Compound, Space group, System, Method, Remark, Result
bixbyite indium oxide, "Ia-3, #206", "Y-on-In substitution (Y_In), C2-symmetric In site, charge +2", PBEsol, -, interatomic separation r(Y-O) for the 2 O atoms closest to Y 2.20 Å; Y–O stretching force constant for the 2 nearest O neighbors 7.0 eV/Å²; d(Y–O) for the 3rd–4th nearest O atoms 2.21 Å; Y–O bond-stretching force constant k (3rd–4th closest O atoms) 5.6 eV/Å²; d(Y–O) for the 5th–6th nearest O atoms 2.22 Å; k_stretch(Y–O) for the 5th–6th nearest O 7.0 eV/Å²
hexagonal gallium nitride, -, "Si–Mn complex (Si_Ga–Mn_Ga), charge +1, spin 2, about Cs symmetry, nucleus: Ga with 4 N at 1.94 to 1.98 Å, 3.19 Å from the atom with the most spin", DD-PBE0 on HSE06 geometries, the isotropic part lacks core polarization, gallium-69 contact hyperfine constant 12.9 MHz; ⁶⁹Ga anisotropic hyperfine parameter b (A∥ = a + 2b) 0.68 MHz
near-interface F-decorated C_Si defect in the polar-face SiO2/4H-SiC stack, -, "3.2 Å into the 4H-SiC from interface 1, the Si face, (0001), of 4H-SiC against SiO2", HSE06, one site in one model; its depth differs with its charge; not checked against measurements, "defect passivation energy (products minus reactants) for a molecular F2 reservoir, with EF midway between the VBM and CBM of 4H-SiC -0.14 eV; defect passivation reaction energy from HF evolving 1/2 H2, exothermic negative, EF at midgap of 4H-SiC 2.76 eV"
a-In-Zn-O (cation ratio In:Zn = 5:1), -, O atom (of those within 4 Å) whose 1s level changes most at an O vacancy holding one H (charge +1), r2SCAN, such values missed their lab check; a learned potential made the glass; some sites include a lasting rearrangement of the glass, "site-averaged magnitude of C_Q for ¹⁷O (21 sites) 2.90 MHz; ¹⁷O C_Q magnitude (min of 21 sites) 1.17 MHz; maximum absolute nuclear quadrupole coupling constant C_Q of oxygen-17 among 21 sites 5.74 MHz; spread (1 s.d.) in the absolute value of the nuclear quadrupole coupling constant C_Q of ¹⁷O among 21 sites 1.40 MHz; mean absolute nuclear quadrupole coupling constant C_Q of oxygen-17 across the 8 sites bonded to 3 indium and 1 zinc neighbours 3.17 MHz; magnitude of the ¹⁷O quadrupole coupling constant C_Q (e²qQ/h), mean of 9 sites bonded to 4 In 1.95 MHz"
O vacancy near the interface of amorphous Al2O3 on bixbyite In2O3(001), -, "4.1 Å into the amorphous Al2O3 from interface 2, at a site bonded to 3 Al", HISS, one site in one model; shallow levels aren't counted; a nearby site is lower; a lower state of another sort isn't counted; a lower structure may be missing, charge state q of lowest formation energy for EF from VBM to CBM of bixbyite In2O3 2 e
molybdenum disilicide, "P6222, #180", "C40 structure, in shear on (0001) along [01-10], other stresses relaxed", r2SCAN, "treated as a metal, though r2SCAN gives it a small gap", effective elastic constant of the slowest sound wave at shear strain γ = 21% 42.3 GPa
amorphous Ga-Zn oxide (Ga:Zn = 1:1), -, "O atom (bonded to 2 Ga and 1 Zn; 3.49 Å from the defect) at interstitial H (charge -1; as H on metal; nearest metals Zn at 1.7 Å, Zn at 1.8 Å, Ga at 3.0 Å, Ga at 3.1 Å and Ga at 3.1 Å)", r2SCAN, "not checked against measurements; a learned potential made the glass; usually not the lowest form at this charge; without the cell's charged background, about 0.2 eV higher per unit of positive charge; with the core hole its sign may differ", initial-state ΔBE(O 1s) vs. the O mean in the defect-free film -0.56 eV; defect-induced initial-state shift in the O 1s binding energy of the same atom -0.04 eV
a-SiO2 with 4.1 surface OH sites per nm², -, "band of the bend of OH bonded to Si (mixed with the Si-O stretch of OH bonded to Si; motion of the slab's own bonds; the lower in wavenumber of 2 such; 5 modes per cell) at the reacting site before the step O-H* + HfCl4 → O-HfCl3* + HCl, 1.5 nm² cell", PBEsol, "not checked against measurements; one small patch, and a learned potential made the glass; rough, from few k-points", IR intensity per cell summed over both in-plane directions 1400 km/mol
addition of C6H6O2 to [VO2(OH)2]⁻ in water to give [VO(C6H4O2)(OH)2(H2O)]⁻, -, "ligand, in any protonation state: catecholate", r2SCAN-D4/SMD//B3LYP-D4 with no outer waters, "not checked against measurements, and ωB97M-V/SMD's mean absolute error on binding constants is 9.3 log units", log_10 K (25 °C) 0.0
silicon (100) surface in the 2×1 reconstruction with one hydrogen atom at each end of every dimer, -, "etch step (*Si)2(*SiH)SiF + HF(g) → (*Si)(*SiH)SiF2 + *SiH (HF breaking the Si-Si back bond; doped with P; P in place of a subsurface Si, two bonds from the site), 1.18 nm² cell", r2SCAN+rVV10, "a state is metallic, and so sensitive to the k-mesh; for very heavy doping, and the dopant's effect is uncertain by about 0.1 eV", vibrational zero-point correction to the product energy with respect to the infinitely separated reactants 0.02 eV
clean AlN(10-10) surface, -, "surface Al atom (bonded to 3 N, and to Cl of the adsorbate; 0.1 Å below the adsorbate-free surface's top heavy atom; one of 2 alike) beside intact adsorbed Si2Cl6, coverage 1.08 per nm²", PBEsol ΔSCF on r2SCAN+rVV10 geometries, "its lab check passed, but had no case like this; its calibration, in a metal, may not carry over; at best metastable, as a reacted form is lower", "Al 2p3/2 core-level binding energy (CLBE, from the surface's pre-adsorption vacuum level, aligned to one measured peak) 78.13 eV"
a-Ga-Zn-O (cation ratio Ga:Zn = 1:5), -, "O atom (bonded to 1 Ga and 3 Zn; 2.97 Å from the defect) at interstitial H (charge -1; as H on metal; nearest metals Zn at 1.6 Å, Zn at 1.7 Å, Zn at 2.4 Å, Zn at 2.4 Å and Zn at 3.0 Å)", HSE06 on r2SCAN geometries, such values missed their lab check; a learned potential made the glass; usually not the lowest form at this charge, C_Q (e²qQ/h) of ¹⁷O -2.72 MHz
gaseous Sc(SMe)3, -, name: tris(methanethiolato)scandium, ωB97M-V//ωB97X-D3(BJ), not checked against measurements, vertical ionisation energy (VIE) 8.86 eV; AIE (cation rearranges) 8.09 eV; vertical electron affinity EA_v 0.82 eV; adiabatic electron affinity (EA_a) 1.23 eV; anion VDE 1.36 eV
interstitial hydrogen near the interface between amorphous Al2O3 and the underlying amorphous Si3N4, -, "1.1 Å into the amorphous Si3N4 from interface 2, bonded to 1 O at charge +1, bonded to 1 Al + 1 Si at charge -1", HSE06, one site in one model, "integrated spin density in charge state 0 1 μ_B; distance from the H atom to its nearest bonded neighbor, Al, in the 0 charge state 1.640 Å; IAO atomic charge of H for the defect in charge state 0 -0.27 e; Hirshfeld spin on the main spin-bearing atom, N, q = 0 0.50 μ_B"
CoCl2* → CoCl* + Cl* on Si-terminated CoSi2(111) with 9.0 Cl nm⁻² preadsorbed, -, 1.12 nm² cell, optB88-vdW//rev-vdW-DF2, "the same calculation in rev-vdW-DF2 missed its lab check on clean surfaces' barriers; the saddle has no imaginary mode on a rigid slab; the surface itself rearranges; the layer rearranges into a higher form than its reference, and a lower one may exist; may include a further rebuilding of the surface; any barrier to entering the layer is left out; the saddle is mainly another motion than the bond's breaking", "Ea,app (from the gas-phase reactant) -0.25 eV"
a-Si3N4 with 4.3 NH2/nm² and 4.3 NH/nm², -, "etch step (*N)3Si(NH2) + HF(g) + HF(g) → (*N)3SiF + HF(g) + NH3(g) (HF replacing NH2, with a second HF as the proton's relay), at the Si that starts bonded to N at 1.72, N at 1.75, N at 1.77 and N at 1.77 Å, whose 1.72 Å bond breaks, 1.16 nm² cell", RPBE//r2SCAN+rVV10, "not checked against measurements; its edge-sharing tetrahedra may be unusually reactive; one patch of a glass that a learned potential made; one site of one small amorphous model; the surface is metastable, as it has a lower form", net energy change from isolated reactants to isolated products -1.18 eV; ΔE (separated reactants → adsorbed products) -1.53 eV; total desorption energy of the two gaseous products 0.35 eV